Simulation summary

H$_{2}$O adsorbed on Si-terminated PtSi(011) (axes b < a < c) precovered with 15.8 Si per nm², periodic surface cell of 1.58 square nanometres | rev-vdW-DF2 (remark: the surface itself rearranges; the search may have missed a lower arrangement of the layer) | d(O_ads–Si_surf), shortest: 2.05 angstrom | longest O–H bond in the adsorbed species: 1.00 angstrom